DFT results

[rev-vdW-DF2] MoF6 adsorbed on the clean Ru(0001) surface, coverage 0.99 per nm², intact (remark: at best metastable, as a reacted form is lower in r2SCAN+rVV10): shortest adsorbate–surface Mo–Ru distance = 2.49 angstrom